[PET-OMAD-S (machine-learned potential)] ordered WGe0.5Si1.5 [Cmmm], at 5 GPa: average volume per atom = 13.5 Å^3/atom